DFT results

Task: estimate the r²SCAN+rVV10 result for TmPaS4 (P2/m, No. 10).
Answer: hole mass m_h at 6 degrees from [10−1] 0.57 m_e, b-axis hole effective mass 1.2 m_e and hole mass m_h at 12 degrees from [101] 3.4 m_e

Q: What does r²SCAN+rVV10 give for CuC32N8Cl16 (C2/m, No. 12)?
A: The hole mass along the a-axis is 2.8 m_e, the b-axis hole effective mass is 3.6 m_e and the hole effective mass perpendicular to the ab plane is 11 m_e.

Q: What does r²SCAN+U give for NaNiRuF6 (C2/m, No. 12)?
A: The b-axis hole effective mass is 1.8 m_e.

Q: What does r²SCAN+rVV10 give for ZrN2I4 (P-1)?
A: The hole mass along the a-axis is 0.35 m_e, the hole effective mass at 10° from the b axis is 2.5 m_e and the hole effective mass at 10° from the normal to the ab plane is 7.3 m_e.

Q: What does r²SCAN+rVV10 give for Ac2GeI2 (P-3m1, No. 164)?
A: The m* of holes parallel to the (001) plane is 0.63 m_e and the m_h* along c is 26 m_e.

Task: estimate the r2SCAN meta-GGA result for gamma-lithium iodate.
Answer: hole mass along the a-axis 3.0 m_e, m_h* along c 4.2 m_e and b-axis hole effective mass 14 m_e

Q: What does r²SCAN+rVV10 give for C13H18N8 (P-1, No. 2)?
A: The hole mass m_h at 4 degrees from [111] is 4.7 m_e, the effective mass of holes at 19° to the a-axis is 8.3 m_e and the hole mass m_h at 3 degrees from [01−1] is 38 m_e.

Q: What does r2SCAN meta-GGA give for Ag3VO4 (silver orthovanadate) (Pmn2_1, No. 31)?
A: The m_h* along c is 1.1 m_e, the hole mass along the a-axis is 2.0 m_e and the b-axis hole effective mass is 6.1 m_e.

Task: estimate the r²SCAN+U result for Sr2CrO4 (P21/c).
Answer: effective mass of holes at 5° to the a-axis 6.8 m_e, b-axis hole effective mass 8.4 m_e and hole effective mass at 5° from the normal to the ab plane 11 m_e

Q: What does r2SCAN meta-GGA give for Pb2V2O7 (lead(II) pyrovanadate) (P2_1/c, No. 14)?
A: The hole effective mass at 3 degrees from the crystallographic c direction is 1.9 m_e and the b-axis hole effective mass is 5.1 m_e.

Q: What does r2SCAN meta-GGA give for RbAlBP2O8(OH) (P2_1/c, No. 14)?
A: The m_h* along c is 2.2 m_e.

Task: estimate the r2SCAN meta-GGA result for La3IrO7 (Cmcm, No. 63).
Answer: m_h* along c 2.7 m_e, hole mass along the a-axis 7.7 m_e and b-axis hole effective mass 11 m_e

Q: What does r²SCAN+rVV10 give for Ba2BeSb2 (Ibam, No. 72)?
A: The hole mass along the a-axis is 0.33 m_e, the m_h* along c is 0.60 m_e and the b-axis hole effective mass is 1.1 m_e.

Task: estimate the r²SCAN+U result for CsMgMoF6 (Imma, No. 74).
Answer: b-axis hole effective mass 1.6 m_e, m_h* along c 35 m_e and hole mass along the a-axis 48 m_e

Task: estimate the r2SCAN meta-GGA result for Na2BaRuF8 (P2/m, No. 10).
Answer: b-axis hole effective mass 5.3 m_e

Task: estimate the r²SCAN+rVV10 result for Li2Pb2O3 (P2_1/c, No. 14).
Answer: effective hole mass along a direction tilted 11° from the normal to the b–c plane 1.1 m_e, b-axis hole effective mass 2.3 m_e and hole effective mass at 11 degrees from the crystallographic c direction 26 m_e